First-principles data

[SCAN] Fe2O8TaV in Amm2: largest local magnetic moment (spin contribution) = 4.148 μ_B
[DFT (PBE)] Sr2NiWO6 in I4/m, (100) surface, 5.6 Å film (remark: not the ground state): largest local magnetic moment (spin contribution) = 1.400 μ_B
[PBEsol+U] MnSe in R-3m: largest local magnetic moment (spin contribution) = 4.535 μ_B
[PBE+D3(BJ)] Br2Ni in R-3m, 2D sheet, 3 layers: largest local magnetic moment (spin contribution) = 1.369 μ_B